Computed values

HfO2 [Pca21], Y on Hf's site next to interstitial H, charge 0, C1 symmetry
functional: PBEsol at r2SCAN's lattice
bond length H-O (at the defect): 0.990 Å
distance H···O (to the nearest acceptor that the defect's H faces): 1.898 Å

α-quartz SiO₂, complex formed by substitutional tin on the silicon site and substitutional hafnium on the silicon site, charge +1, spin 1/2, about C1 symmetry, nucleus: Si with 4 O at 1.59 to 1.63 Å, 3.71 Å from the atom with the most spin, mean of 2 alike
functional: HSE06 hybrid DFT
remark: the isotropic part lacks core polarization
isotropic ²⁹Si hyperfine coupling a: 1.56 MHz
axial ²⁹Si hyperfine coupling b (A∥ = a + 2b): -0.38 MHz